At the rev-vdW-DF2 level, HCO adsorbed on the (0001) surface of ruthenium precovered with 0.6 p-cymene per nm² (1.59 nm² cell, cymene: p-cymene) (remark: an adsorbed state may be short-lived) shows a shortest bond from adsorbate C to surface Ru of 1.98 Å, a shortest bond from adsorbate O to surface Ru of 2.15 Å, a C-H bond length within the adsorbate of 1.11 Å and a C-O bond length within the adsorbate of 1.28 Å.